First-principles data

HSE06 + SOC gives the interface of Zn₀.₁₈₇₅Cd₀.₈₁₂₅Se₀.₇₅Te₀.₂₅ with MgS₀.₁₂₅Se₀.₄₃₇₅Te₀.₄₃₇₅, strained to Zn₀.₆₈₇₅Mg₀.₃₁₂₅Te (001) a conduction band offset (MgS₀.₁₂₅Se₀.₄₃₇₅Te₀.₄₃₇₅ relative to Zn₀.₁₈₇₅Cd₀.₈₁₂₅Se₀.₇₅Te₀.₂₅) of 1.185 eV, a valence band offset (Zn₀.₁₈₇₅Cd₀.₈₁₂₅Se₀.₇₅Te₀.₂₅ relative to MgS₀.₁₂₅Se₀.₄₃₇₅Te₀.₄₃₇₅) of 0.450 eV, a calculated energy gap of Zn₀.₁₈₇₅Cd₀.₈₁₂₅Se₀.₇₅Te₀.₂₅ of 1.227 eV and a calculated energy gap of MgS₀.₁₂₅Se₀.₄₃₇₅Te₀.₄₃₇₅ of 2.862 eV.

r²SCAN gives lead substituted for germanium or silicon at the interface of Si₀.₇₅Ge₀.₂₅ grown on Si(001) (0.84×10¹⁴ per cm²) (remark: the alloy is an ordered stand-in) a dopant segregation energy (interface minus Si bulk) of -0.03 eV, a segregation energy E_seg from the Si₀.₇₅Ge₀.₂₅ interior of -0.01 eV and a band line-up shift (Si₀.₇₅Ge₀.₂₅ minus Si) of 0.00 eV.